Computed values

elementary step CH<sub>3</sub>CH<sub>2</sub>C(C)O* + O* → CH<sub>3</sub>CHC(C)O* + OH* on Ru(10-15) by harmonic transition-state theory on rev-vdW-DF2 (remark: this method missed its lab check on barriers) => log10 of the forward rate constant in s⁻¹ (200 °C, per site at unit coverages) -0.2, log10 of the forward rate constant in s⁻¹ (300 °C, per site at unit coverages) 2.1, log10 of the forward rate constant in s⁻¹ (400 °C, per site at unit coverages) 3.7, log10 of the backward rate constant in s⁻¹ (300 °C, per site at unit coverages) 2.1
BHI* → BI* + H* on Mo(321) by harmonic transition-state theory on r2SCAN+rVV10//rev-vdW-DF2 (remark: the same calculation in rev-vdW-DF2 missed its lab check on barriers; a lower path, on which other bonds change too, may exist; further bonds break past the saddle) => log10 of the forward rate constant in s⁻¹ (200 °C) 6.6, log10 of the forward rate constant in s⁻¹ (300 °C) 7.8, log10 of the forward rate constant in s⁻¹ (400 °C) 8.7, log10 of the backward rate constant in s⁻¹ (300 °C, per site at unit coverages) 5.6
splitting of Ir(CH<sub>2</sub>CHCH<sub>2</sub>)<sub>2</sub>* into co-products Ir(CH<sub>2</sub>CHCH<sub>2</sub>)* and CH<sub>2</sub>CHCH<sub>2</sub>* on the (211) face of iridium by harmonic transition-state theory on rev-vdW-DF2 (remark: this method missed its lab check on barriers) => log10 of the forward rate constant in s⁻¹ (200 °C) 10.3, log10 of the forward rate constant in s⁻¹ (300 °C) 10.7, log10 of the forward rate constant in s⁻¹ (400 °C) 11.0, log10 of the backward rate constant in s⁻¹ (300 °C, per site at unit coverages) 4.5
reaction Al(hfac)* → Al* + hfac* on Rh(111), hfac: hexafluoroacetylacetonate by harmonic transition-state theory on r2SCAN+rVV10//rev-vdW-DF2 (remark: the same calculation in rev-vdW-DF2 missed its lab check on barriers; the slab's lower magnetic state isn't used) => log10 of the forward rate constant in s⁻¹ (200 °C) -3.7, log10 of the forward rate constant in s⁻¹ (300 °C) -0.8, log10 of the forward rate constant in s⁻¹ (400 °C) 1.3, log10 of the backward rate constant in s⁻¹ (300 °C, per site at unit coverages) 9.8